Computed values

HSE06 on r2SCAN geometries predicts that an O atom (bonded to 2 In, 1 Ga and 1 Zn; 3.91 Å from the defect) at an O vacancy holding one H (charge -1; as H on metal; the missing O was bonded to 2 Ga and 2 Zn; nearest metals Ga at 1.8 Å, Zn at 2.5 Å, Ga at 2.9 Å, In at 3.3 Å and Zn at 3.5 Å) in amorphous InGaZnO4 with a low mass density of 5.24 g cm⁻³ (remark: such values missed their lab check; a learned potential made the glass; it may ionize in a larger cell; metals trap two of the electrons, and in HSE06 such forms are almost never as stable as charge +1; includes a lasting rearrangement of the glass) has a NQCC C_Q for ¹⁷O of 3.26 MHz.